At the DD-PBE0 on HSE06 geometries level, a Cu atom occupying a Si lattice site (Cu_Si) in alpha-quartz silicon(IV) oxide [P3221] (charge -1, spin 1, about C2 symmetry, nucleus: O with 2 Si at 1.60 to 1.62 Å, 4.33 Å from the atom with the most spin, mean of 2 alike) shows a ¹⁷O isotropic hyperfine coupling constant of -2.70 MHz, an anisotropic part b of the ¹⁷O hyperfine interaction (A∥ = a_iso + 2b) of -0.60 MHz, a ¹⁷O NQCC of -5.55 MHz and a local spin population from Voronoi analysis of 0.006 electrons.